{"formula": "Li2ClF", "sg": "P4/mmm", "case": "(110) surface, 21.2 Å film", "xc": "PBEsol", "surface energy [J/m²]": -0.26}
{"formula": "ZnHfSb2", "sg": "R3m", "xc": "HSE06@PBE", "theoretical minimum direct band gap [eV]": 1.770}
{"formula": "NaCl-type MgSe", "case": "(110) face, thickness t = 9.7 Å", "xc": "HSE06", "ionization potential [eV]": 5.34}
{"formula": "monoclinic Ga₃In₉La₂", "sg": "Cm, No. 8", "xc": "LDA", "remark": "doubtful: it includes the strain energy of another functional's geometry", "mixing enthalpy with respect to P4/nbm LaIn₆ and P4/nbm LaGa₆ [meV per atom]": 6.079}
{"formula": "tetragonal CuNi₃", "sg": "I4/mmm, No. 139", "case": "(100) face, thickness t = 3.5 Å", "xc": "PBE", "⟨dNN⟩ [Å]": 2.405, "extent of the slab's atomic coordinates along the surface normal [Å]": 2.172, "min. internuclear distance [Å]": 2.383}
{"formula": "TaW3Se4Te4", "sg": "P3m1", "case": "neutral Te-on-Se antisite (site 1 of 4), 36-atom cell, from the pure elements", "xc": "LDA", "remark": "doubtful: it includes the strain energy of another functional's geometry", "ΔEf [eV]": 0.48}
{"formula": "hexagonal BAs", "sg": "P6₃/mmc, No. 194", "case": "two-dimensional structure, 2 layers thick", "xc": "HSE06", "conduction band minimum below the vacuum level [eV]": 4.61}
{"formula": "FeCoPd", "sg": "I4mm", "case": "(100) surface, 7.0 Å film", "xc": "AM05", "WF [eV]": 3.99}
{"formula": "cubic MoRb₄S₄", "sg": "P4̄3m, No. 215", "xc": "PET-OMat-S (machine-learned potential)", "bulk modulus K [GPa]": 13}
{"formula": "SnSi4C5", "sg": "P3m1", "case": "neutral C interstitial, 30-atom cell", "xc": "PBE", "max. displacement of host atoms [Å]": 0.617}
{"formula": "V2CrTa3C6", "sg": "P-6", "xc": "PET-OMat-S (machine-learned potential)", "C44 [GPa]": 127.1, "maximum zone-centre phonon frequency ω_max of the modelled cell [1/cm]": 770.5, "mixing enthalpy with respect to P6̄ VTaC₂ and P6̄ CrTaC₂ [meV per atom]": -25.37, "ν_VRH": 0.329, "vL (polycrystal) [km/s]": 6.441, "isotropic aggregate VS [km/s]": 3.255}
{"formula": "monoclinic ZnMg₃O₄", "sg": "C2/m, No. 12", "case": "(010) face, thickness t = 7.5 Å", "xc": "MACE-MPA-0 (machine-learned potential)", "surface energy [J/m²]": 1.87}
{"formula": "alpha2-AlTi₃", "case": "neutral Al vacancy, 24-site supercell, μ_Al at the Al-rich limit", "xc": "PET-OMat-S (machine-learned potential)", "ΔEf [eV]": 3.25}
{"formula": "B2 CuY", "case": "Cd substitutional on Cu, 1 in every 16 substituted", "xc": "PBEsol", "mean density of states in a window of roughly ±0.4 eV centred on EF [states/eV per atom]": 0.716}
{"formula": "rock-salt HfC", "sg": "Fm-3m", "case": "neutral Hf vacancy, 32-atom cell, Hf-rich", "xc": "PBE", "remark": "doubtful: it includes the strain energy of another functional's geometry", "ΔEf [eV]": 8.91}
{"formula": "trigonal Zn₂MgTe₃", "sg": "P3m1, No. 156", "case": "(112̄0) face, thickness t = 8.7 Å", "xc": "PBEsol", "conduction band minimum below the vacuum level [eV]": 3.41}
{"formula": "tetragonal NiCoFe", "sg": "I4mm, No. 107", "case": "(100) face, thickness t = 3.7 Å", "xc": "MEAM (force field)", "surface energy [J/m²]": 2.17}
{"formula": "monoclinic In₂GaB₃Al₂P₈", "sg": "Pm, No. 6", "xc": "r2SCAN", "effective mass of electrons [m_e]": 0.49}
{"formula": "triclinic WSeS", "sg": "P1̄, No. 2", "case": "Bi substitutional on Se (site 1 of 2), 1 in every 8 substituted", "xc": "PBEsol", "remark": "doubtful: the moment doesn't fit the electron count, so bands are partly filled on this k-mesh", "total spin moment per cell [Bohr magnetons]": 0.776, "largest single-site spin moment (m_max) [Bohr magnetons]": 0.248}
{"formula": "Hf2GaSb3", "sg": "P-4m2", "xc": "r²SCAN+rVV10", "mean density of states in a window of roughly ±0.4 eV centred on EF [states/eV per atom]": 0.351}
{"formula": "3R-MoS₂", "case": "neutral S vacancy (site 2 of 2), in-plane strain: +1.5% biaxial, plane: (0001), cell size: 36 atoms, μ_Mo at the Mo-rich limit", "xc": "PW91", "remark": "doubtful: it includes the strain energy of another functional's geometry", "ΔEf [eV]": 1.30}
{"formula": "zinc-blende InSb", "sg": "F-43m", "case": "(110) surface, 9.4 Å film", "xc": "PBE+D3", "conduction band minimum below the vacuum level [eV]": 3.87, "experiment": "electron affinity = 4.59 eV (single crystal, (110) face, photoelectric threshold minus gap)"}
{"formula": "orthorhombic IrTaSi₂", "sg": "Pmn2₁, No. 31", "case": "(100) face, thickness t = 10.3 Å", "xc": "PBEsol", "theoretical VBM–CBM gap [eV]": 0.00}
{"formula": "CsRbAu2Se2", "sg": "Amm2", "case": "(010) surface, 3.6 Å film", "xc": "PBE", "theoretical minimum direct band gap [eV]": 1.315}
{"formula": "monoclinic WTaGe₂Si₂", "sg": "C2/m, No. 12", "case": "(100) face, thickness t = 16.4 Å", "xc": "PBE", "mean density of states in a window of roughly ±0.2 eV centred on EF [states/eV per atom]": 0.494}
{"formula": "BN", "case": "neutral B vacancy in a sheet, 32-atom supercell", "xc": "LDA", "total spin moment per cell [Bohr magnetons]": 3, "largest single-site spin moment (m_max) [Bohr magnetons]": 0.808}
{"formula": "rhombohedral CoYO₃", "sg": "R3̄c, No. 167", "case": "(112̄0) face, thickness t = 7.9 Å", "xc": "LDA", "surface energy [J/m²]": 1.62}
{"formula": "orthorhombic TiLaGe₂", "sg": "Cmcm, No. 63", "case": "(001) face, thickness t = 10.4 Å", "xc": "PBEsol", "WF [eV]": 3.54}
{"formula": "Si4C3Ge", "sg": "P-43m", "xc": "r²SCAN+D3(BJ)", "remark": "doubtful", "mean density of states in a window of roughly ±0.4 eV centred on EF [states/eV per atom]": 0.090}
{"formula": "monoclinic LiNaC₂", "sg": "C2, No. 5", "case": "neutral H at an interstitial site, 24-atom supercell", "xc": "rev-vdW-DF2", "remark": "doubtful", "theoretical maximum bandgap in the neighbourhood of the Fermi energy [eV]": 1.564}
{"formula": "KAg2SbTe4", "sg": "I-42m", "case": "(100) surface, 11.0 Å film", "xc": "PBEsol", "⟨dNN⟩ [Å]": 2.808, "extent of the slab's atomic coordinates along the surface normal [Å]": 10.62, "min. internuclear distance [Å]": 2.678}
{"formula": "trigonal NiPtCo", "sg": "P3m1, No. 156", "xc": "PBE", "cell parameter a [Å]": 2.655, "unit cell dimension c [Å]": 6.315}